Simulation summary

Calculations on a (001) film of NbB (about 8 Å thick, with V for the outermost Nb) with LDA (remark: doubtful) yield a density of states within about 0.2 eV of the Fermi energy of 0.334 states/eV per atom.

Calculations on AuCu3-type MgPd3 with LDA yield a density of states within about 0.2 eV of the Fermi energy of 0.992 states/eV per atom and an average Fermi velocity of 3.582 10⁵ m/s.

With r2SCAN+SOC, we obtain for the (010) surface plane of Al4 Ti1 W1 [Amm2, #38] (3.9 Å film) a density of states within about 0.2 eV of the Fermi energy of 0.733 states/eV per atom.

Calculations on the (100) surface plane of Ca1 Ge2 Zn2 [P4/nmm, #129] (8.5 Å film) with LDA yield a density of states within about 0.2 eV of the Fermi energy of 0.315 states/eV per atom.